DFT results

cobalt disilicide (CoSi2) (Fm-3m), cleavage along a (111) plane doped with Sb at Si sites, fluorite-type structure, 2.05 Sb per nm² (1 per 4 primitive surface cells), charge-neutral cell, cleaved between atomic planes 1.53 Å apart, Si-terminated on both sides by r2SCAN (remark: not checked against measurements) → change in unrelaxed cleavage energy per Sb atom with respect to the pristine crystal -1.69 eV, ideal cleavage strength (rigid separation) 26.2 GPa, peak traction change Δσ_max/σ_max,0 relative to the pure crystal -14.7 %